First-principles data

r²SCAN+rVV10 gives Be4 Mg1 Te5 (Cmc21) a net magnetic moment of 0.00 μB per atom. r2SCAN predicts that U3GeSi4 (Amm2) has a net magnetic moment of 0.00 μB per atom. r2SCAN gives O2 Pb1 (I41/amd) a net magnetic moment of 0.00 μB per atom. HSEsol gives Be4 Mg3 Na2 Sc2 Se14 Zn3 (Pm) a net magnetic moment of 0.00 μB per atom. r2SCAN gives Be1 N6 Re3 (Cmc21) a net magnetic moment of 0.00 μB per atom. r²SCAN+rVV10 gives Co2 Ni1 Ta3 Te6 (P31m) (remark: the magnetic order is undecided) a net magnetic moment of 0.00 μB per atom. HSE06 predicts that Bi12 Ga11 O48 Zn1 (Cmmm) (remark: the magnetic order is undecided) has a net magnetic moment of 0.01 μB per atom. HSE06+D3 predicts that Ba2 Cu1 F1 Mg1 O2 Se1 (P4/nmm) has a net magnetic moment of 0.00 μB per atom. r2SCAN predicts that O1 Zr2 (P-31m) has a net magnetic moment of 0.00 μB per atom. r²SCAN+rVV10 gives Ag1 Al2 Cd1 Li1 S5 (C222) a net magnetic moment of 0.00 μB per atom. HSE06 gives S2 Si1 (Pn-3m) a net magnetic moment of 0.00 μB per atom. r2SCAN gives Al1 Ge1 O5 Y1 (Pbam) a net magnetic moment of 0.00 μB per atom. r2SCAN gives Cs2 Hg2 Mg1 Te4 (Ibam) a net magnetic moment of 0.00 μB per atom. r2SCAN predicts that Al2 Ge2 Mg2 O9 (P-3c1) has a net magnetic moment of 0.00 μB per atom. r²SCAN+rVV10 gives Cd5 S1 Se4 (P3m1) a net magnetic moment of 0.00 μB per atom. r2SCAN gives Mg4Hg2O3 (P-3m1) a net magnetic moment of 0.00 μB per atom. HSE06+D3 predicts that Be2 Cu1 Ga1 Te4 (Pc) has a net magnetic moment of 0.00 μB per atom. r2SCAN predicts that O4 Rb2 Tc1 (I4/mmm) has a net magnetic moment of 0.00 μB per atom. r²SCAN+rVV10 predicts that Se3 Te1 Th2 (Pmn21) has a net magnetic moment of 0.00 μB per atom. r²SCAN+rVV10 predicts that InZr3Te6 (P-31m) has a net magnetic moment of 0.00 μB per atom. r2SCAN gives Pt3 Sn1 (P-6m2) a net magnetic moment of 0.00 μB per atom. r2SCAN predicts that Rb4 S7 Sc14 Se14 (C2/m) has a net magnetic moment of 0.00 μB per atom. r2SCAN predicts that Ca2 Rh3 Si1 (R-3m) has a net magnetic moment of 0.00 μB per atom. HSE06 gives hexagonal GaN a net magnetic moment of 0.00 μB per atom. PBEsol gives Ca4Sb5 (I4/mmm) a net magnetic moment of 0.00 μB per atom. r2SCAN predicts that Ga1 Pd2 Sb1 (P21/c) has a net magnetic moment of 0.00 μB per atom. r²SCAN+rVV10 predicts that Al1 Br2 I2 Na2 Pd5 (I4/mmm) has a net magnetic moment of 0.00 μB per atom. HSE06 gives Mg2 O9 Ta2 Zn2 (P-3c1) a net magnetic moment of 0.00 μB per atom. PBEsol gives Sr4Ag3As4 (P63/mmc) a net magnetic moment of 0.00 μB per atom. r2SCAN gives F1 Ga3 Mn1 Nb12 O35 (P1) (remark: the magnetic order is undecided) a net magnetic moment of 0.10 μB per atom. r2SCAN gives C1 S1 Zr2 (R-3m) a net magnetic moment of 0.00 μB per atom. r2SCAN predicts that Ge1 O5 Sn4 (P4/n) has a net magnetic moment of 0.00 μB per atom.